DFT results

amorphous InGaO_x (In/Ga = 2/1), In atom (bonded to 6 O; 3.16 Å from the defect) at interstitial H (charge -1; as H on metal; nearest metals In at 1.8 Å, In at 2.3 Å, Ga at 2.5 Å, In at 3.2 Å and Ga at 3.5 Å) by LAK on r2SCAN geometries (remark: such values missed their lab check, which had only other elements; a learned potential made the glass; usually not the lowest form at this charge) => ¹¹⁵In nuclear quadrupole coupling constant (C_Q) 215 MHz
amorphous In-Zn oxide (In:Zn = 5:1), In atom (bonded to 4 O; 3.74 Å from the defect) at an O vacancy holding one H (charge -1; as H on metal; the missing O was bonded to 3 In; nearest metals In at 1.9 Å, In at 2.0 Å, In at 3.4 Å, In at 3.5 Å and Zn at 3.5 Å) by DFT (r2SCAN) (remark: such values missed their lab check, which had only other elements; a learned potential made the glass; it may ionize in a larger cell; metals trap two of the electrons, and in HSE06 such forms are almost never as stable as charge +1) => ¹¹⁵In nuclear quadrupole coupling constant (C_Q) 300 MHz, quadrupole asymmetry parameter η 0.52